First-principles data

| Compound | Symmetry | Case | Theory | Remark | Result |
|---|---|---|---|---|---|
| TiIn3O6 | R3 | - | GGA-PBE | - | formation enthalpy -1.8 eV per atom |
| LiHFePO5 | P-1 | neutral O vacancy (site 1 of 5), 36-atom cell | optB88-vdW+U | not the ground state | total spin magnetic moment of the cell 20 μB; highest spin magnetic moment among all atomic sites 4.353 μB |
| Co1 Fe2 Ni3 Pt2 | C2/m, #12 | zinc substitutional on iron (ZnFe) (site 1 of 2), dopant: Zn, 25% | r2SCAN+rVV10 | - | density of states within about 0.4 eV of the Fermi energy 0.583 states/eV per atom; spin polarization near E_F -49.29 %; total spin magnetic moment of the cell 18.86 μB; highest spin magnetic moment among all atomic sites 3.301 μB |
| Mo1 S1 Se3 W1 | Cm, #8 | sheet, 2-layer | HSE06 | - | computed band-gap energy 1.7 eV |